* RbRhS2 [R-3m]: DFT-r2SCAN G_VRH 39.37 GPa, Hill-averaged Young's modulus 99.77 GPa, elastic modulus C11 149.9 GPa, elastic modulus C12 44.39 GPa, elastic modulus C13 42.02 GPa
* Cd3Hg3Se5Te [No. 156]: DFT-r2SCAN G_VRH 13.92 GPa, Hill-averaged Young's modulus 38.13 GPa, elastic modulus C11 72.44 GPa, elastic modulus C12 39.96 GPa, elastic modulus C13 34.50 GPa, elastic modulus C33 76.22 GPa
* MgPb3SnS5 [No. 160]: MACE-MPA-0 (machine-learned potential) G_VRH 23.06 GPa, Hill-averaged Young's modulus 60.42 GPa, elastic modulus C11 76.22 GPa, elastic modulus C12 36.37 GPa, elastic modulus C13 42.68 GPa, elastic modulus C33 82.29 GPa
* SrZnSi [No. 187]: MACE-MPA-0 (machine-learned potential) G_VRH 33.11 GPa, Hill-averaged Young's modulus 79.70 GPa, elastic modulus C11 106.2 GPa, elastic modulus C12 23.41 GPa, elastic modulus C13 18.42 GPa, elastic modulus C33 76.36 GPa
* Ag3Co3Al [No. 160]: EAM (force field) G_VRH 48.65 GPa, Hill-averaged Young's modulus 130.5 GPa, elastic modulus C11 218.9 GPa, elastic modulus C12 105.6 GPa, elastic modulus C13 90.95 GPa, elastic modulus C33 222.7 GPa
* KBe4As3 [No. 123]: CHGNet 0.3.0 (machine-learned potential) G_VRH 11.35 GPa, Hill-averaged Young's modulus 30.82 GPa, elastic modulus C11 67.90 GPa, elastic modulus C12 24.81 GPa, elastic modulus C13 26.80 GPa, elastic modulus C33 41.52 GPa
* ScNiCuAl [No. 164]: SevenNet-0 (machine-learned potential) G_VRH 34.41 GPa, Hill-averaged Young's modulus 93.35 GPa, elastic modulus C11 164.1 GPa, elastic modulus C12 93.41 GPa, elastic modulus C13 82.04 GPa, elastic modulus C33 139.1 GPa
* ScHfTaO6 [No. 163]: SevenNet-0 (machine-learned potential) G_VRH 72.39 GPa, Hill-averaged Young's modulus 187.5 GPa, elastic modulus C11 303.4 GPa, elastic modulus C12 140.9 GPa, elastic modulus C13 103.0 GPa, elastic modulus C33 162.6 GPa
* ordered Ru2Si0.5Ge0.5 [No. 26]: MACE-MPA-0 (machine-learned potential) G_VRH 98.90 GPa, Hill-averaged Young's modulus 266.8 GPa, VRH Poisson's ratio 0.349, polycrystalline longitudinal sound velocity 6.438 km s⁻¹, transverse wave speed cT in a polycrystalline solid 3.104 km s⁻¹, Debye temperature from elastic constants 435.0 K
* LaMn2Ge2N [No. 65]: PET-OMat-S (machine-learned potential) G_VRH 52.99 GPa, Hill-averaged Young's modulus 133.8 GPa, VRH Poisson's ratio 0.262, polycrystalline longitudinal sound velocity 4.806 km s⁻¹, transverse wave speed cT in a polycrystalline solid 2.728 km s⁻¹, Debye temperature from elastic constants 359.4 K
* MgIn2GaSn2 [No. 72]: PET-OMat-S (machine-learned potential) G_VRH 6.58 GPa, Hill-averaged Young's modulus 18.64 GPa, VRH Poisson's ratio 0.417, polycrystalline longitudinal sound velocity 2.811 km s⁻¹, transverse wave speed cT in a polycrystalline solid 1.059 km s⁻¹, Debye temperature from elastic constants 120.0 K
* In3Al2BP6 [No. 156]: MACE-MPA-0 (machine-learned potential) G_VRH 28.11 GPa, Hill-averaged Young's modulus 75.39 GPa, elastic modulus C11 113.2 GPa, elastic modulus C12 65.77 GPa, elastic modulus C13 50.18 GPa, elastic modulus C33 155.7 GPa
* Rb2Sb2OSe3 [P1]: MACE-MPA-0 (machine-learned potential) G_VRH 4.49 GPa, Hill-averaged Young's modulus 11.76 GPa, VRH Poisson's ratio 0.309, polycrystalline longitudinal sound velocity 2.060 km s⁻¹, transverse wave speed cT in a polycrystalline solid 1.082 km s⁻¹, Debye temperature from elastic constants 109.0 K
* BaSrMg5Hg5 [No. 47]: PET-OMat-S (machine-learned potential) G_VRH 10.78 GPa, Hill-averaged Young's modulus 29.21 GPa, VRH Poisson's ratio 0.354, polycrystalline longitudinal sound velocity 2.614 km s⁻¹, transverse wave speed cT in a polycrystalline solid 1.242 km s⁻¹, Debye temperature from elastic constants 139.2 K
* HfNb3Co8Al4 [Pm-3m]: MACE-MPA-0 (machine-learned potential) G_VRH 74.74 GPa, Hill-averaged Young's modulus 199.9 GPa, elastic modulus C11 255.7 GPa, elastic modulus C12 179.1 GPa, elastic modulus C44 116.6 GPa, VRH Poisson's ratio 0.337
* Au2Ag6Sb [No. 71]: PET-OMAD-S (machine-learned potential) G_VRH 27.89 GPa, Hill-averaged Young's modulus 77.19 GPa, VRH Poisson's ratio 0.384, polycrystalline longitudinal sound velocity 3.482 km s⁻¹, transverse wave speed cT in a polycrystalline solid 1.513 km s⁻¹, Debye temperature from elastic constants 195.6 K
* Sc6TeSe4 [No. 12]: MACE-MPA-0 (machine-learned potential) G_VRH 38.34 GPa, Hill-averaged Young's modulus 97.04 GPa, VRH Poisson's ratio 0.266, polycrystalline longitudinal sound velocity 4.970 km s⁻¹, transverse wave speed cT in a polycrystalline solid 2.807 km s⁻¹, Debye temperature from elastic constants 331.1 K
* Ta3MoC4 [No. 139]: PET-OMAD-S (machine-learned potential) G_VRH 153.4 GPa, Hill-averaged Young's modulus 395.4 GPa, elastic modulus C11 642.9 GPa, elastic modulus C12 151.5 GPa, elastic modulus C13 140.6 GPa, elastic modulus C33 657.6 GPa
* Fe3Pd4 [No. 12]: PET-OMat-S (machine-learned potential) G_VRH 41.21 GPa, Hill-averaged Young's modulus 112.8 GPa, VRH Poisson's ratio 0.368, polycrystalline longitudinal sound velocity 4.449 km s⁻¹, transverse wave speed cT in a polycrystalline solid 2.030 km s⁻¹, Debye temperature from elastic constants 282.2 K
* Ca2SrUO6 [No. 148]: MACE-MPA-0 (machine-learned potential) G_VRH 43.27 GPa, Hill-averaged Young's modulus 111.9 GPa, elastic modulus C11 159.0 GPa, elastic modulus C12 71.81 GPa, elastic modulus C13 51.56 GPa, elastic modulus C33 145.3 GPa
* TiNiSn [F-43m], on the lattice of ZrNiSn: BLYP G_VRH 41.26 GPa, Hill-averaged Young's modulus 102.9 GPa, elastic modulus C11 128.7 GPa, elastic modulus C12 37.42 GPa, elastic modulus C44 38.58 GPa; vs experiment: unstrained TiNiSn (half-Heusler, F-43m): shear modulus = 67.5 GPa (isotropic polycrystal, printed as c44, RUS), Young's modulus = 171.6 GPa (polycrystal, RUS)
* C3H3BrN2O3 [No. 11]: rVV10 G_VRH 6.78 GPa, Hill-averaged Young's modulus 17.58 GPa, VRH Poisson's ratio 0.296
* Ti6NbAl5 [No. 10]: MACE-MPA-0 (machine-learned potential) G_VRH 52.61 GPa, Hill-averaged Young's modulus 138.7 GPa, VRH Poisson's ratio 0.318, polycrystalline longitudinal sound velocity 6.765 km s⁻¹, transverse wave speed cT in a polycrystalline solid 3.495 km s⁻¹, Debye temperature from elastic constants 457.1 K
* Mg3ZnSe3Te [No. 25]: DFT-PBEsol G_VRH 16.53 GPa, Hill-averaged Young's modulus 44.51 GPa, VRH Poisson's ratio 0.346, polycrystalline longitudinal sound velocity 4.240 km s⁻¹, transverse wave speed cT in a polycrystalline solid 2.058 km s⁻¹
* CaNiSi2 [No. 194]: PET-OMat-S (machine-learned potential) G_VRH 41.51 GPa, Hill-averaged Young's modulus 105.7 GPa, E − E(Cmcm) 24.83 meV atom⁻¹, VRH Poisson's ratio 0.274, polycrystalline longitudinal sound velocity 6.031 km s⁻¹, transverse wave speed cT in a polycrystalline solid 3.366 km s⁻¹
* Mo6CoMn2Ni3 [No. 99]: PET-OMat-S (machine-learned potential) G_VRH 56.76 GPa, Hill-averaged Young's modulus 156.0 GPa, elastic modulus C11 383.5 GPa, elastic modulus C12 113.1 GPa, elastic modulus C13 158.8 GPa, elastic modulus C33 253.8 GPa
* Al2O3 [No. 194]: DFT-r2SCAN G_VRH 120.6 GPa, Hill-averaged Young's modulus 309.5 GPa, elastic modulus C11 401.8 GPa, elastic modulus C12 245.2 GPa, elastic modulus C13 109.7 GPa; vs experiment: Al2O3 (phase not stated): shear modulus = 158 GPa (ceramic, 298 K, 99.9 wt% pure); Al2O3 (sapphire, R-3c): Young's modulus = 379 GPa (single crystal)
* Co3AlNi4 [No. 10]: PET-OMat-S (machine-learned potential) G_VRH 81.51 GPa, Hill-averaged Young's modulus 212.3 GPa, VRH Poisson's ratio 0.302, polycrystalline longitudinal sound velocity 5.912 km s⁻¹, transverse wave speed cT in a polycrystalline solid 3.148 km s⁻¹, Debye temperature from elastic constants 469.9 K
* Nd2MnRePb2 [P-4m2]: PET-OMat-S (machine-learned potential) G_VRH 20.43 GPa, Hill-averaged Young's modulus 55.68 GPa, elastic modulus C11 108.0 GPa, elastic modulus C12 43.60 GPa, elastic modulus C13 48.13 GPa, elastic modulus C33 112.4 GPa
* Ta2Ni2AlIn [No. 115], in the unit cell of Ta2Pt2AlIn: DFT-PBEsol G_VRH 61.35 GPa, Hill-averaged Young's modulus 147.6 GPa, elastic modulus C11 165.8 GPa, elastic modulus C12 44.34 GPa, elastic modulus C13 39.48 GPa, elastic modulus C33 167.7 GPa
* MoFe3B4 [No. 2]: MACE-MPA-0 (machine-learned potential) G_VRH 129.6 GPa, Hill-averaged Young's modulus 330.3 GPa, maximum phonon frequency at Γ (simulation cell) 827.3 cm^-1, ΔE relative to the Pm configuration 14.73 meV atom⁻¹, VRH Poisson's ratio 0.275, polycrystalline longitudinal sound velocity 7.491 km s⁻¹
* CoPt2Cu [No. 123]: PET-OMat-S (machine-learned potential) G_VRH 78.80 GPa, Hill-averaged Young's modulus 207.2 GPa, elastic modulus C11 329.7 GPa, elastic modulus C12 92.90 GPa, elastic modulus C13 149.7 GPa, elastic modulus C33 238.2 GPa